Simulation summary

We ran EAM (force field) on the PdCuAl2 (110) surface in Fm-3m, cubic (10.6 Å slab) and found that its surface energy is 1.20 J m⁻².
When the NaIO3 (100) surface in Pnma, orthorhombic (12.8 Å slab) is calculated with r2SCAN meta-GGA, the surface energy is 0.36 J m⁻².
We ran DFT-LDA on the LiI (110) surface in Fm-3m, cubic (8.4 Å slab) (remark: doubtful: it includes the strain energy of another functional's geometry) and found that its surface energy is 0.28 J m⁻².
When the Nb4AlSiC2 (11-20) surface in P-6m2, hexagonal (7.8 Å slab) is calculated with HISS (remark: doubtful: it includes the strain energy of another functional's geometry), the surface energy is 2.80 J m⁻².
When the CsVI3 (10-10) surface in P63/mmc, hexagonal (6.9 Å slab) is calculated with SevenNet-0+D3(BJ) (machine-learned potential) (remark: not the ground state), the surface energy is 0.15 J m⁻².
We ran DFT-LDA on the Ti3ZnAl2 (110) surface in P4/mmm, tetragonal (7.9 Å slab) (remark: doubtful: it includes the strain energy of another functional's geometry) and found that its surface energy is 2.10 J m⁻².
When the Hf3RhAu2Al3 (10-10) surface in P-62m, hexagonal (11.5 Å slab) is calculated with r2SCAN meta-GGA, the surface energy is 2.05 J m⁻².
When the (010) surface of Ag2HgSiSe3Te in Cm (12.5 Å film) is calculated with mBEEF (remark: doubtful: it includes the strain energy of another functional's geometry), the surface energy is 0.18 J m⁻².
We ran r²SCAN+rVV10 on the Ni3AuSn6 (11-20) surface in R-3m, rhombohedral (6.4 Å slab) and found that its surface energy is 1.06 J m⁻².
When the LiScSi2O6 pyroxene (001) surface in C2/c, monoclinic (10.1 Å slab) is calculated with r²SCAN+D3(BJ), the surface energy is 1.62 J m⁻².
When the (010) surface of CdTe in Pbca (9.2 Å film) is calculated with PET-OMat-S+D3(BJ) (machine-learned potential), the surface energy is 0.26 J m⁻².
We ran HSE06 hybrid DFT on the SrPd2Sb (100) surface in Pnma, orthorhombic (11.6 Å slab) (remark: doubtful: it includes the strain energy of another functional's geometry) and found that its surface energy is 0.98 J m⁻².
When the Ag2ZnSiO4 (100) surface in I-4, tetragonal (7.4 Å slab) is calculated with MACE-MPA-0+D3(BJ) (machine-learned potential), the surface energy is 1.05 J m⁻².
We ran HISS on the EuPdGe3 (100) surface in I4mm, tetragonal (6.6 Å slab) (remark: doubtful: it includes the strain energy of another functional's geometry) and found that its surface energy is 0.81 J m⁻².
When the HfCo4As2 (100) surface in P42/mnm, tetragonal (3.5 Å slab) is calculated with GGA-PBEsol, the surface energy is 2.13 J m⁻².
When the RhAl4Ge (110) surface in I41/amd, tetragonal (6.3 Å slab) is calculated with GGA-PBEsol, the surface energy is 1.34 J m⁻².
We ran r2SCAN meta-GGA on the Au8InSn2 (100) surface in C2/m, monoclinic (22.1 Å slab) (remark: doubtful: it includes the strain energy of another functional's geometry) and found that its surface energy is 0.44 J m⁻².
When the (010) surface of Cd4HgSeTe4 in Cm (4.5 Å film) is calculated with PET-MAD-S 1.6 (machine-learned potential), the surface energy is 0.22 J m⁻².
We ran HSE06 hybrid DFT on the FeNb2O6 (010) surface in C2/m, monoclinic (3.7 Å slab) and found that its surface energy is 0.67 J m⁻².
We ran GGA-PBEsol on the alpha-LiMgN (110) surface in F-43m, cubic (8.8 Å slab) and found that its surface energy is 1.45 J m⁻².
When the Au3Ag4 (100) surface in C2/m, monoclinic (12.3 Å slab) is calculated with PET-OMat-S (machine-learned potential), the surface energy is 0.83 J m⁻².
We ran HISS on the ordered LaNiGe0.5Si0.5 (11-20) surface in P-6m2, hexagonal (8.1 Å slab) (remark: doubtful: it includes the strain energy of another functional's geometry) and found that its surface energy is 1.41 J m⁻².
We ran BEEF-vdW on the HfTaMn2 (110) surface in P4/mmm, tetragonal (4.3 Å slab) (remark: doubtful: it includes the strain energy of another functional's geometry) and found that its surface energy is 2.43 J m⁻².
We ran GGA-PBEsol on the (001) surface of Ca3InN3 in Cmcm (10.0 Å film) and found that its surface energy is 0.65 J m⁻².
We ran TPSS on the AlBNP (11-20) surface in P3m1, trigonal (7.9 Å slab) (remark: doubtful: it includes the strain energy of another functional's geometry) and found that its surface energy is 1.27 J m⁻².
We ran GGA-PBEsol on the (100) surface of Ta2NbGa2 in P4/mbm (6.8 Å film) and found that its surface energy is 2.86 J m⁻².
When the La2GaTe (11-20) surface in R-3m, rhombohedral (6.5 Å slab) is calculated with r²SCAN+SOC (remark: doubtful: it includes the strain energy of another functional's geometry), the surface energy is 0.86 J m⁻².
When the (001) surface of Nb6WMo5 in Immm (13.6 Å film) is calculated with DFT-LDA (remark: doubtful: it includes the strain energy of another functional's geometry), the surface energy is 3.09 J m⁻².
We ran r2SCAN meta-GGA on the CrRu2Zn (110) surface in P4/mmm, tetragonal (4.1 Å slab) and found that its surface energy is 2.42 J m⁻².
When the Ti2Pd3 (110) surface in Cmcm, orthorhombic (4.4 Å slab) is calculated with SevenNet-0 (machine-learned potential), the surface energy is 1.31 J m⁻².
We ran PET-MAD-S 1.6 (machine-learned potential) on the (11-20) surface of Mg6Pd2Cu in P-3m1 (6.9 Å film) and found that its surface energy is 0.93 J m⁻².
When the Hg2ZnS3 (010) surface in Cmc21, orthorhombic (3.5 Å slab) is calculated with HSE06 hybrid DFT, the surface energy is 0.17 J m⁻².